| Crystal | Case | Theory | Remark | Activation barrier (from the adsorbed state) [eV] | Overall barrier (largest rise from any state to a later one, desorption included) [eV] |
|---|---|---|---|---|---|
| α-cristobalite SiO2(101) with 4.9 single silanols per nm² | etch step (*O)SiCl3 + HCl(g) + H2O(g) → *OH + H2O(g) + SiCl4(g) (HCl breaking the last Si-O back bond, with H2O as the proton's relay; once the site has reacted with 2 HCl), 1.63 nm² cell | rev-vdW-DF2//r2SCAN+rVV10 | r2SCAN+rVV10 missed its lab check on barriers; a higher saddle may lie on the way; a proton is already shared or passed in the adsorbed state; other bonds change too; the saddle covers only a later part of the step; the saddle covers only part of the step | 2.00 | 2.00 |